Simulation summary

With RPBE//rev-vdW-DF2, we obtain for *CH3F → *CH3 + *F over Ir(211) an E_TS − E_IS, with the adsorbed reactant as initial state of 1.36 eV and a transition-state energy relative to the gas-phase reactant of 1.45 eV.
With optB88-vdW//rev-vdW-DF2, we obtain for N–Si bond cleavage in adsorbed SiN, leaving N* and Si*, on Al3Ti(110) with Al termination (remark: the same calculation in rev-vdW-DF2 missed its lab check) an E_TS − E_IS, with the adsorbed reactant as initial state of 0.52 eV.